Within PET-OMat-S+D3(BJ) (machine-learned potential), AsSb3Se4Te2 (space group Pm, no. 6) is found to have a volume per atom of 27.3 Å3/atom.